Computed values

monoclinic Hg1 Mg2 Se2 Te1 (space group Cm) by GGA-PBEsol => mean electron effective mass 0.12 electron masses
MgTi3Ru4 (space group R-3m), on the lattice of MgTi3Fe4 by r2SCAN meta-GGA => density of states within about 0.2 eV of the Fermi level 0.643 states/eV per atom, shear modulus (Hill average) 93.57 GPa, Young's modulus (Hill average) 245.4 GPa, elastic constant C11 341.7 GPa, elastic constant C12 153.7 GPa, elastic constant C13 164.3 GPa